Simulation summary

Si(001)-(2×1)-H surface with the in-plane lattice strained −3.0% from its unstrained value, reaction Si2H6(g) + H* → SiH3* + SiH4(g) (exchange with a surface group; the molecule's Si atom gives one of its own H atoms to the leaving group, and takes the surface's) at a surface Si atom, A = 2.22 nm² per surface cell by ωB97M-V//r2SCAN+rVV10 with a CCSD(T) cluster correction (remark: not checked against measurements) => adsorption energy before reaction (negative if bound) -0.42 eV, reaction energy (from the separated reactants to the separated products) -0.33 eV, reaction energy (from the separated reactants to the adsorbed products, before desorption) -0.53 eV, desorption energy of the gaseous product 0.19 eV
hydroxylated (101) face of α-cristobalite (SiO₂) bearing 4.9 Q³ silanols per nm², etch step (*O)3Si(NH2) + HF(g) → (*O)2SiF(NH2) + *OH (HF breaking the Si-O back bond), simulation cell of 1.63 nm² by HSE06-D3(BJ)//r2SCAN+rVV10 with a CCSD(T) cluster correction (remark: not checked against measurements) => adsorption energy before reaction (negative if bound) -0.68 eV, reaction energy (from the separated reactants to the product) 0.33 eV